Computed values

transition-state theory on rev-vdW-DF2//r2SCAN+rVV10 run on methyl-functionalized amorphous SiO2 (model of SiOCH) with 2.8 Si-CH3/nm² and 1.4 OH/nm², bis(tert-butylimido)bis(dimethylamido)molybdenum adsorbed, lateral cell area 1.45 nm², under 10 Pa of gas (remark: not checked against measurements; one patch of a glass that a learned potential made; the slab may have a lower form) finished: base-10 logarithm of the equilibrium fractional coverage of the intact adsorbate at 250 °C, without reactions = -7.7
transition-state theory on optB88-vdW//r2SCAN+rVV10 run on clean TiN (100) facet, 2,2,6,6-tetramethyl-3,5-heptanedione (enol) adsorbed, lateral cell area 1.78 nm², under 10 Pa of gas (remark: not checked against measurements) finished: base-10 logarithm of the equilibrium fractional coverage of the intact adsorbate at 250 °C, without reactions = 0.0
transition-state theory on HSE06-D3(BJ)//r2SCAN+rVV10 run on a-Si3N4 slab terminated by NH2 (4.3 nm⁻²) and NH (4.3 nm⁻²), (cyclopentadienyl)tris(dimethylamido)hafnium adsorbed on a full inhibitor layer of butyltrihydroxysilane (bound by Si(nBu)(OH)3 + NH2* → SiC4H11O3* + NH3; 3.4 per nm²), less one molecule per cell,, lateral cell area 1.16 nm², under 10 Pa of gas (remark: not checked against measurements; one patch of a glass that a learned potential made; the reference layer relaxed to a lower form; the slab has a lower form; with estimated vibrations) finished: base-10 logarithm of the equilibrium fractional coverage of the intact adsorbate at 250 °C, without reactions = -4.9
transition-state theory on optB88-vdW//r2SCAN+rVV10 run on clean W(110), (cyclopentadienyl)tris(dimethylamido)hafnium adsorbed on a full inhibitor layer of butylphosphonic acid (bound by BuPO3H2 → PC4H10O3* + ½ H2; 5.4 per nm²), lateral cell area 1.48 nm², under 10 Pa of gas (remark: not checked against measurements; with estimated vibrations) finished: base-10 logarithm of the equilibrium fractional coverage of the intact adsorbate at 250 °C, without reactions = -7.4
transition-state theory on optB88-vdW//r2SCAN+rVV10 run on Ru(0001)-(2×2)-O (0.25 ML, hcp sites), H2 adsorbed, lateral cell area 1.01 nm², under 10 Pa of gas (remark: not checked against measurements) finished: base-10 logarithm of the equilibrium fractional coverage of the intact adsorbate at 250 °C, without reactions = -5.8
transition-state theory on r2SCAN+rVV10 run on non-crystalline HfO2 with 6.7 surface OH groups per square nanometer, (cyclopentadienyl)tris(dimethylamido)hafnium adsorbed on a full inhibitor layer of butylphosphonic acid (bound by BuPO3H2 + OH* → PC4H10O3* + H2O; 3.3 per nm²), less one molecule per cell,, lateral cell area 1.19 nm², under 10 Pa of gas (remark: not checked against measurements; one patch of a glass that a learned potential made; with estimated vibrations) finished: base-10 logarithm of the equilibrium fractional coverage of the intact adsorbate at 250 °C, without reactions = -4.4
transition-state theory on ωB97M-V//r2SCAN+rVV10 run on non-crystalline Al2O3 with 7.2 surface OH groups per square nanometer, dichlorodimethylsilane adsorbed, lateral cell area 1.11 nm², under 10 Pa of gas (remark: not checked against measurements; one patch of a glass that a learned potential made; the slab has a lower form) finished: base-10 logarithm of the equilibrium fractional coverage of the intact adsorbate at 250 °C, without reactions = -5.4